Zr₂AgCu₃ (No. 156) by optB86b-vdW → formation enthalpy 0.14 eV atom⁻¹
ZnSnN₂ (No. 166) by PBE0@PBE → calculated energy gap 2.04 eV